Relaxed structures from a DFT study of the etch step (*O)Si(OH)3 + H2O(g) + H2O(g) → *OH + H2O(g) + Si(OH)4(g) (H2O breaking the last Si-O back bond, with a second H2O as the proton's relay; once the site has reacted with 2 H2O) on amorphous SiO2 with 4.1 OH per nm²

They can include metastable forms, forms that only their symmetry keeps from distorting, and reference structures, such as a clean host or a free molecule. Many lattices were held, and may come from another functional. Learned potentials proposed many of the starting structures, and made any amorphous part.

A slab (20 H, 64 O and 29 Si atoms), relaxed in r2SCAN+rVV10 with the first 34 atoms held:
113
Lattice="12.0481 0 0 -0.1842 12.0409 0 0 0 30" pbc="T T F"
H 6.495 8.504 6
H 1.397 2.37 6.221
H 5.891 4.253 6.189
H 11.44 11.547 6.235
O 0.269 11.591 6.618
O 0.771 2.226 6.933
O 8.161 3.645 7.092
H 10.633 4.226 7.212
Si 6.606 3.958 7.436
Si 6.571 8.685 7.449
Si 0.771 0.764 7.654
O 7.192 10.182 7.744
H 2.94 4.14 7.884
Si 9.444 3.98 8.027
O 5.941 2.668 8.148
O 7.549 7.546 8.092
O 5.076 8.57 8.086
O 2.237 0.405 8.21
O 6.488 5.182 8.481
O 9.145 0.083 8.704
O 11.695 0.874 8.784
O 9.067 5.368 8.81
O 3.884 10.753 8.875
O 9.703 2.679 8.951
Si 7.654 6.183 8.968
Si 7.948 10.878 9.001
Si 3.326 0.06 9.346
Si 10.2 1.178 9.301
Si 4.285 9.267 9.312
O 8.806 9.659 9.647
O 2.968 8.441 9.835
O 6.863 11.426 10.101
O 5.329 9.28 10.562
O 2.308 11.819 10.685
Si 2.986 4.292 9.341
O 2.892 5.88 9.516
O 4.457 1.176 9.656
Si 5.346 2.527 9.658
O 4.38 3.774 9.974
O 1.813 3.549 10.178
O 7.33 6.465 10.52
Si 2.901 7.034 10.616
O 6.508 2.619 10.792
O 10.276 1.034 10.905
Si 9.191 9.492 11.219
O 11.667 3.18 11.416
O 1.552 6.959 11.477
O 4.264 6.978 11.505
O 10.656 10.045 11.538
Si 1.215 3.277 11.661
O 9.068 7.956 11.718
Si 7.072 11.477 11.712
O 8.995 3.17 11.78
Si 10.396 2.323 11.881
Si 5.036 8.365 11.894
Si 7.55 2.43 12.015
Si 7.712 7.075 11.956
O 7.901 0.857 12.087
O 8.132 10.331 12.1
Si 1.985 0.245 12.153
O 1.867 1.887 12.245
H 10.762 6.774 12.285
O 11.295 5.978 12.415
O 6.473 7.969 12.52
O 0.341 11.696 12.477
O 1.433 4.572 12.656
Si 0.84 6.115 12.665
O 5.817 11.29 12.712
O 4.005 9.167 12.822
Si 11.294 10.608 12.922
O 8.057 5.935 13.022
O 2.797 11.579 13.22
O 10.661 1.913 13.41
O 7.043 2.832 13.495
H 9.552 4.074 13.747
O 11.877 9.291 13.65
Si 3.342 10.191 13.885
O 10.194 11.356 13.865
O 1.151 6.964 14.018
Si 5.87 11.309 14.369
Si 10.209 0.807 14.519
O 9.445 4.46 14.627
Si 8.484 5.781 14.581
Si 0.861 8.468 14.598
H 7.989 10.543 14.624
O 2.21 9.36 14.659
O 6.116 0.785 14.878
O 8.658 1.106 14.86
Si 7.253 1.941 14.876
O 7.086 10.38 14.926
O 4.514 10.625 14.906
O 9.246 7.109 15.107
H 0.395 3.719 15.349
H 10.929 3.978 15.504
O 7.187 5.489 15.523
O 11.164 0.887 15.806
O 11.719 3.646 15.981
H 6.837 6.252 16.015
H 11.393 1.791 16.101
H 7.065 3.821 16.07
O 0.259 8.297 16.083
H 7.022 8.914 16.072
O 7.092 2.852 16.17
H 11.467 8.776 16.25
O 9.785 9.284 16.361
Si 8.923 7.881 16.53
O 7.322 8.164 16.617
H 0.119 6.662 17.114
H 9.694 9.926 17.073
H 11.822 5.147 17.176
O 11.738 5.985 17.664
H 10.213 6.559 17.817
O 9.318 7.003 17.799

A slab (14 H, 59 O and 28 Si atoms), relaxed in r2SCAN+rVV10 with the first 34 atoms held:
101
Lattice="12.0481 0 0 -0.1842 12.0409 0 0 0 30" pbc="T T F"
H 6.495 8.504 6
H 1.397 2.37 6.221
H 5.891 4.253 6.189
H 11.44 11.547 6.235
O 0.269 11.591 6.618
O 0.771 2.226 6.933
O 8.161 3.645 7.092
H 10.633 4.226 7.212
Si 6.606 3.958 7.436
Si 6.571 8.685 7.449
Si 0.771 0.764 7.654
O 7.192 10.182 7.744
H 2.94 4.14 7.884
Si 9.444 3.98 8.027
O 5.941 2.668 8.148
O 7.549 7.546 8.092
O 5.076 8.57 8.086
O 2.237 0.405 8.21
O 6.488 5.182 8.481
O 9.145 0.083 8.704
O 11.695 0.874 8.784
O 9.067 5.368 8.81
O 3.884 10.753 8.875
O 9.703 2.679 8.951
Si 7.654 6.183 8.968
Si 7.948 10.878 9.001
Si 3.326 0.06 9.346
Si 10.2 1.178 9.301
Si 4.285 9.267 9.312
O 8.806 9.659 9.647
O 2.968 8.441 9.835
O 6.863 11.426 10.101
O 5.329 9.28 10.562
O 2.308 11.819 10.685
Si 2.984 4.284 9.34
O 2.893 5.874 9.518
O 4.457 1.174 9.652
Si 5.346 2.525 9.66
O 4.378 3.77 9.975
O 1.809 3.533 10.168
O 7.324 6.444 10.527
Si 2.893 7.034 10.61
O 6.5 2.611 10.8
O 10.299 1.053 10.905
Si 9.192 9.482 11.216
O 11.673 3.207 11.45
O 1.524 6.967 11.446
O 4.244 6.985 11.517
O 10.663 10.024 11.528
O 8.992 3.169 11.739
Si 1.225 3.276 11.661
O 9.063 7.939 11.693
Si 7.08 11.473 11.715
Si 10.393 2.344 11.891
Si 5.019 8.373 11.895
Si 7.566 2.426 12.004
Si 7.699 7.072 11.958
O 7.919 0.85 12.075
O 8.138 10.323 12.096
Si 1.994 0.245 12.154
O 1.871 1.883 12.242
H 10.82 6.745 12.184
O 11.324 5.981 12.502
O 6.461 7.984 12.513
O 0.358 11.674 12.467
O 1.492 4.582 12.629
Si 0.895 6.112 12.668
O 5.83 11.297 12.728
O 3.988 9.174 12.826
Si 11.329 10.568 12.904
O 8.017 5.983 13.092
O 2.806 11.588 13.23
O 10.659 1.881 13.405
O 7.071 2.798 13.498
O -0.111 9.239 13.589
Si 3.346 10.204 13.899
O 10.255 11.307 13.883
O 1.227 6.963 14.01
H 10.455 5.528 14.101
Si 5.896 11.295 14.386
Si 10.235 0.766 14.496
Si 8.469 6.263 14.647
Si 0.899 8.46 14.599
O 2.22 9.386 14.704
H 7.866 8.499 14.846
H 8.008 10.736 14.827
O 6.152 0.768 14.924
O 8.682 1.025 14.853
Si 7.302 1.911 14.865
O 9.895 5.551 14.898
O 8.586 7.854 14.932
O 7.124 10.357 14.909
O 4.535 10.614 14.911
O 7.406 5.542 15.664
O 11.183 0.837 15.799
H 7.29 3.828 16.009
O 7.245 2.862 16.145
H 6.75 6.097 16.092
O 0.294 8.332 16.085
H 11.565 7.778 16.203
H 11.109 1.594 16.385

A slab (14 H, 59 O and 28 Si atoms), relaxed in r2SCAN+rVV10 with the first 34 atoms held:
101
Lattice="12.0481 0 0 -0.1842 12.0409 0 0 0 30" pbc="T T F"
H 6.495 8.504 6
H 1.397 2.37 6.221
H 5.891 4.253 6.189
H 11.44 11.547 6.235
O 0.269 11.591 6.618
O 0.771 2.226 6.933
O 8.161 3.645 7.092
H 10.633 4.226 7.212
Si 6.606 3.958 7.436
Si 6.571 8.685 7.449
Si 0.771 0.764 7.654
O 7.192 10.182 7.744
H 2.94 4.14 7.884
Si 9.444 3.98 8.027
O 5.941 2.668 8.148
O 7.549 7.546 8.092
O 5.076 8.57 8.086
O 2.237 0.405 8.21
O 6.488 5.182 8.481
O 9.145 0.083 8.704
O 11.695 0.874 8.784
O 9.067 5.368 8.81
O 3.884 10.753 8.875
O 9.703 2.679 8.951
Si 7.654 6.183 8.968
Si 7.948 10.878 9.001
Si 3.326 0.06 9.346
Si 10.2 1.178 9.301
Si 4.285 9.267 9.312
O 8.806 9.659 9.647
O 2.968 8.441 9.835
O 6.863 11.426 10.101
O 5.329 9.28 10.562
O 2.308 11.819 10.685
Si 2.986 4.284 9.34
O 2.897 5.872 9.522
O 4.458 1.173 9.653
Si 5.349 2.523 9.659
O 4.379 3.767 9.977
O 1.808 3.534 10.164
O 7.33 6.444 10.527
Si 2.897 7.035 10.611
O 6.511 2.609 10.788
O 10.298 1.044 10.903
Si 9.186 9.485 11.216
O 1.528 6.97 11.448
O 11.677 3.2 11.456
O 4.244 6.989 11.521
O 10.652 10.042 11.523
O 9.002 3.162 11.746
Si 1.23 3.274 11.659
O 9.066 7.947 11.695
Si 7.073 11.481 11.715
Si 10.399 2.329 11.894
Si 5.034 8.369 11.9
Si 7.567 2.431 12.002
Si 7.718 7.063 11.962
Si 1.987 0.249 12.15
O 7.917 0.854 12.084
O 8.126 10.323 12.103
O 1.885 1.887 12.242
H 10.795 6.75 12.352
O 11.329 5.953 12.486
O 6.47 7.957 12.515
O 0.336 11.707 12.454
O 1.495 4.582 12.628
Si 0.89 6.108 12.659
O 5.82 11.309 12.723
O 4.015 9.171 12.849
Si 11.307 10.606 12.892
O 8.071 5.955 13.063
O 2.778 11.569 13.226
O 10.684 1.863 13.401
O 7.045 2.828 13.479
O -0.111 9.285 13.582
H 10.478 4.67 13.949
Si 3.357 10.207 13.906
O 10.219 11.32 13.872
O 1.224 6.978 13.998
H 7.93 10.336 14.434
Si 5.897 11.314 14.386
Si 10.202 0.778 14.503
Si 8.793 5.908 14.523
O 9.805 4.65 14.643
Si 0.891 8.479 14.555
O 9.479 7.375 14.681
O 2.232 9.37 14.716
O 6.136 0.796 14.908
O 8.675 1.126 14.864
Si 7.268 1.954 14.859
O 7.1 10.38 14.921
O 4.515 10.668 14.925
H 10.134 7.552 15.368
O 7.696 5.589 15.696
O 11.155 0.818 15.808
H 7.031 6.26 15.871
H 7.311 3.857 16.032
O 0.097 8.326 15.967
O 7.123 2.907 16.135
H 11.045 1.554 16.414
H 0.586 8.042 16.742

A slab (14 H, 59 O and 28 Si atoms), relaxed in r2SCAN+rVV10 with the first 34 atoms held:
101
Lattice="12.0481 0 0 -0.1842 12.0409 0 0 0 30" pbc="T T F"
H 6.495 8.504 6
H 1.397 2.37 6.221
H 5.891 4.253 6.189
H 11.44 11.547 6.235
O 0.269 11.591 6.618
O 0.771 2.226 6.933
O 8.161 3.645 7.092
H 10.633 4.226 7.212
Si 6.606 3.958 7.436
Si 6.571 8.685 7.449
Si 0.771 0.764 7.654
O 7.192 10.182 7.744
H 2.94 4.14 7.884
Si 9.444 3.98 8.027
O 5.941 2.668 8.148
O 7.549 7.546 8.092
O 5.076 8.57 8.086
O 2.237 0.405 8.21
O 6.488 5.182 8.481
O 9.145 0.083 8.704
O 11.695 0.874 8.784
O 9.067 5.368 8.81
O 3.884 10.753 8.875
O 9.703 2.679 8.951
Si 7.654 6.183 8.968
Si 7.948 10.878 9.001
Si 3.326 0.06 9.346
Si 10.2 1.178 9.301
Si 4.285 9.267 9.312
O 8.806 9.659 9.647
O 2.968 8.441 9.835
O 6.863 11.426 10.101
O 5.329 9.28 10.562
O 2.308 11.819 10.685
Si 2.98 4.284 9.338
O 2.893 5.872 9.52
O 4.46 1.173 9.653
Si 5.345 2.525 9.657
O 4.368 3.763 9.978
O 1.791 3.529 10.15
O 7.336 6.448 10.523
Si 2.888 7.035 10.611
O 6.517 2.629 10.776
O 10.329 1.065 10.904
Si 9.175 9.499 11.225
O 1.513 6.953 11.439
O 11.663 3.273 11.478
O 4.23 6.991 11.527
O 10.636 10.059 11.546
O 9.01 3.182 11.738
Si 1.238 3.281 11.657
O 9.037 7.974 11.727
Si 7.069 11.503 11.715
H 10.975 5.461 11.83
Si 10.404 2.345 11.897
Si 5.028 8.37 11.903
Si 7.57 2.45 11.992
Si 7.712 7.061 11.963
O 7.933 0.877 12.057
O 8.117 10.345 12.106
Si 1.984 0.238 12.152
O 1.849 1.878 12.229
O 6.455 7.934 12.525
O 0.35 11.674 12.479
O 1.552 4.583 12.612
O 11.326 5.976 12.566
Si 0.903 6.1 12.673
O 5.816 11.357 12.723
O 4.022 9.188 12.845
Si 11.297 10.599 12.925
O 8.096 5.923 13.026
O 2.801 11.592 13.221
O 10.699 1.884 13.401
O 7.036 2.846 13.46
O 11.871 9.262 13.634
H 10.11 7.555 13.933
Si 3.353 10.218 13.904
O 10.221 11.351 13.895
O 1.175 6.978 14.001
H 10.492 4.452 14.179
Si 5.887 11.346 14.389
Si 10.199 0.813 14.516
Si 8.814 5.855 14.493
H 7.965 10.482 14.514
Si 0.876 8.479 14.604
O 9.661 4.484 14.663
O 9.672 7.225 14.73
O 2.209 9.388 14.674
O 8.662 1.152 14.843
O 6.126 0.829 14.911
Si 7.257 1.988 14.852
O 7.092 10.407 14.913
O 4.514 10.68 14.92
O 7.701 5.694 15.672
O 11.128 0.893 15.83
H 7.066 6.403 15.802
H 7.292 3.901 16.029
O 7.117 2.949 16.12
O 0.288 8.331 16.093
H 11.467 7.919 16.16
H 10.93 1.573 16.479

A slab (14 H, 59 O and 28 Si atoms), relaxed in r2SCAN+rVV10 with the first 34 atoms held:
101
Lattice="12.0481 0 0 -0.1842 12.0409 0 0 0 30" pbc="T T F"
H 6.495 8.504 6
H 1.397 2.37 6.221
H 5.891 4.253 6.189
H 11.44 11.547 6.235
O 0.269 11.591 6.618
O 0.771 2.226 6.933
O 8.161 3.645 7.092
H 10.633 4.226 7.212
Si 6.606 3.958 7.436
Si 6.571 8.685 7.449
Si 0.771 0.764 7.654
O 7.192 10.182 7.744
H 2.94 4.14 7.884
Si 9.444 3.98 8.027
O 5.941 2.668 8.148
O 7.549 7.546 8.092
O 5.076 8.57 8.086
O 2.237 0.405 8.21
O 6.488 5.182 8.481
O 9.145 0.083 8.704
O 11.695 0.874 8.784
O 9.067 5.368 8.81
O 3.884 10.753 8.875
O 9.703 2.679 8.951
Si 7.654 6.183 8.968
Si 7.948 10.878 9.001
Si 3.326 0.06 9.346
Si 10.2 1.178 9.301
Si 4.285 9.267 9.312
O 8.806 9.659 9.647
O 2.968 8.441 9.835
O 6.863 11.426 10.101
O 5.329 9.28 10.562
O 2.308 11.819 10.685
Si 2.984 4.284 9.34
O 2.886 5.872 9.527
O 4.458 1.174 9.654
Si 5.347 2.525 9.659
O 4.378 3.77 9.976
O 1.806 3.53 10.161
O 7.334 6.446 10.528
Si 2.896 7.037 10.615
O 6.511 2.612 10.788
O 10.293 1.04 10.903
Si 9.186 9.487 11.216
O 11.679 3.189 11.455
O 1.535 6.978 11.465
O 4.248 6.987 11.518
O 10.652 10.046 11.517
O 9.002 3.16 11.745
Si 1.231 3.273 11.658
O 9.068 7.951 11.7
Si 7.071 11.481 11.714
Si 10.398 2.325 11.892
Si 5.035 8.368 11.9
Si 7.566 2.432 12.002
Si 7.72 7.064 11.963
Si 1.986 0.254 12.147
O 7.914 0.855 12.084
O 8.127 10.326 12.103
O 1.898 1.892 12.243
H 10.777 6.738 12.348
O 0.324 11.736 12.439
O 11.317 5.94 12.452
O 6.472 7.957 12.516
O 1.488 4.583 12.624
Si 0.872 6.105 12.655
O 5.817 11.309 12.72
O 4.015 9.166 12.852
Si 11.314 10.616 12.88
O 8.077 5.955 13.062
O 2.763 11.559 13.226
O 10.682 1.862 13.402
O 7.046 2.83 13.479
O -0.075 9.311 13.565
Si 3.352 10.202 13.906
O 10.226 11.316 13.873
H 10.455 4.579 13.954
O 1.173 6.966 14.007
H 7.927 10.349 14.436
Si 5.892 11.316 14.384
Si 10.2 0.774 14.5
Si 8.802 5.875 14.52
O 9.77 4.583 14.636
Si 0.892 8.472 14.555
O 9.546 7.312 14.69
O 2.233 9.363 14.722
O 6.133 0.798 14.904
O 8.672 1.116 14.86
Si 7.268 1.953 14.858
O 7.094 10.38 14.918
O 4.509 10.673 14.921
H 10.236 7.434 15.357
O 7.694 5.585 15.688
O 11.149 0.808 15.811
H 7.039 6.267 15.861
H 7.308 3.855 16.036
O 0.145 8.235 15.983
O 7.132 2.902 16.136
H 11.053 1.557 16.404
H 0.043 9 16.555
